DFT results

Within LDA on r2SCAN+rVV10 geometries, a free-standing (112) film of 8 cation layers cut from tetragonal (P42/nmc) ZrO2 (indexed on a 3.6 × 3.6 × 5.2 Å cell, with 1 NH3 taken up on each face per 37 Å² cell) (remark: not checked against measurements; it may have no barrier to the lower form; only metastable) is found to have a surface energy σ (mean of both faces, relative to the crystal and free NH3 at 0 K) of 1.09 J/m2, an E_rel w.r.t. monoclinic P21/c bulk and NH3(g) at 0 K of 370.3 meV per cation and a ΔE per adsorbed NH3 with respect to the clean film (negative when adsorption is favored) of -1.625 eV.
Within PBEsol on r2SCAN+rVV10 geometries, a vacuum-separated Hf0.5Zr0.5O2 (-111) slab containing 8 cation layers and constructed from the monoclinic structure (space group P21/c) (ordering: alternating Hf/Zr planes, surface substitution: O → 2 F, substitutions per face per cell: 4, cell area: 44 Å²) (remark: not checked against measurements) is found to have a surface energy σ (mean of both faces, relative to the crystal and free HF and H2O at 0 K) of -0.95 J/m2, a formation energy relative to bulk monoclinic P21/c and gas-phase HF and H2O at 0 K of -163.0 meV per cation, a ΔE_rxn per O exchanged for 2 F (clean-slab reference, HF consumed, H2O formed, negative if favored) of -1.424 eV and an absolute vacuum-level difference between the two surfaces of 0.27 eV.
Within LDA on r2SCAN+rVV10 geometries, an unsupported (110) nanosheet comprising 4 cationic layers of orthorhombic Pbcn-HfO2 (top and bottom surfaces each with 3 H2O added per 39 Å², Miller indices of the 4.9 × 5.7 × 5.2 Å cell) (remark: the same calculation in r2SCAN+rVV10 missed its lab check) is found to have a surface energy σ (mean of both faces, relative to the crystal and free H2O at 0 K) of -0.59 J/m2 and a ΔE per adsorbed H2O with respect to the clean film (negative when adsorption is favored) of -1.800 eV.